Computed values

formula, symmetry, theory, result
GeLiPdY, "F-43m, cubic", PBEsol, hole effective mass (harmonic mean over directions) 0.250 m₀; VRH shear modulus G 42.93 GPa; Hill Young's modulus E_H 112.3 GPa; c11 135.5 GPa; c12 78.80 GPa
Li2MgZnH6, R3, HISS, hole effective mass (harmonic mean over directions) 1.783 m₀; VRH shear modulus G 31.03 GPa; Hill Young's modulus E_H 76.19 GPa; highest Gamma-point phonon wavenumber of the calculated cell 1510 cm⁻¹; ν_H 0.228; aggregate compressional wave velocity V_P 6.540 km/s